Calculations on CaSiF6 (R-3, rhombohedral) with PBE0 yield a calculated minimum direct band gap of 10.51 eV and a mass per unit volume of 2.50 g/cm3. As measured, CaSiF6 (phase not stated) has a density of 2.66 g/cm³ (291 K).
Calculations on Li2WO4 (P-1) with r2SCAN yield a calculated minimum direct band gap of 5.03 eV.